addition MoO₂Cl₂(g) + BCl₃(g) → MoO(BCl₂O)Cl₃(g) / PW6B95-D3(BJ)//ωB97X-D3(BJ) (remark: not checked against measurements) / enthalpy change from reactants to products at 298 K: -50.4 kJ mol⁻¹
an adatom of Au on free-standing monolayer 2H-MoS2 / r2SCAN+rVV10+SOC (remark: such values missed their lab check) / (0/+) thermodynamic transition level above the valence band edge: 0.37 eV / (0/+) thermodynamic transition level below the conduction band edge: 1.35 eV / defect level ε(+1/0) with respect to the vacuum level: -5.75 eV / (−/0) thermodynamic transition level above the valence band edge: 1.83 eV / (−/0) thermodynamic transition level below the conduction band edge: -0.10 eV / defect level ε(0/-1) with respect to the vacuum level: -4.29 eV